Simulation summary

According to HISS, C_O accompanied by added H near the interface of an a-SiO₂ layer on a-InGaZnO₄ (model #2) (in the amorphous InGaZnO₄, 6.6 Å away from interface 1) (remark: one site in one model; shallow levels aren't counted; the passivant doesn't stay bonded at the defect; includes a wider rearrangement of the stack; its depth differs with its charge) has an equilibrium trap charge state with EF at Ev of a-InGaZnO₄ of 7 e and a q at EF = E_CBM of amorphous InGaZnO₄ of -1 e.
According to HISS, In_Hf near the a-HfO₂/a-InGaZnO₄ interface (6-coordinated site (all O) in amorphous HfO₂, 1.5 Å away from interface 1) (remark: one site in one model; shallow levels aren't counted; includes a wider rearrangement of the stack) has an equilibrium trap charge state with EF at Ev of a-InGaZnO₄ of 1 e and a q at EF = E_CBM of amorphous InGaZnO₄ of -1 e.